Calculated properties

[LDA] bilayer of GaSe-type In2SeTe (Se-In-In-Te from the bottom) in AbbA CaaC stacking, stacking listed bottom to top, anions in uppercase (remark: not checked against measurements): total energy minus that of the AbbA BccB stacking sequence = 6.58 meV per unit cell, van der Waals gap (distance between facing atomic planes) = 2.988 angstrom, ΔV (top vacuum − bottom vacuum) = 460.0 mV, rigid-layer shear (C) mode frequency = 13.3 cm^-1, rigid-layer breathing mode frequency = 23.4 cm^-1
[r2SCAN+rVV10] bilayer of GaSe-type Ga2SSe (Se-Ga-Ga-S from the bottom) on GaSe-type Ga2SSe (S-Ga-Ga-Se from the bottom) with its upper layer shifted 1/6 of the cell's long diagonal from AbbA AbbA stacking, sites lettered from the bottom, anions in capitals, AbbA BccB is at 1/3 (remark: not checked against measurements): total energy minus that of the AbbA BccB stacking sequence = 37.25 meV per unit cell, van der Waals gap (distance between facing atomic planes) = 3.684 angstrom, ΔV (top vacuum − bottom vacuum) = -2.5 mV
[optB86b-vdW] parallel bilayer of GaSe-type InS in AbbA AbbA stacking, stacking listed bottom to top, anions in uppercase (remark: not checked against measurements): total energy minus that of the AbbA BccB stacking sequence = 89.82 meV per unit cell, van der Waals gap (distance between facing atomic planes) = 3.674 angstrom
[rev-vdW-DF2] bilayer of GaSe-type GaInTe2 (Te-Ga-In-Te from the bottom) midway between AbbA BccB and AbbA CaaC stacking, stacking listed bottom to top, anions in uppercase (remark: not checked against measurements; sensitive to the choice of valence shells): total energy minus that of the AbbA BccB stacking sequence = 25.10 meV per unit cell, van der Waals gap (distance between facing atomic planes) = 3.470 angstrom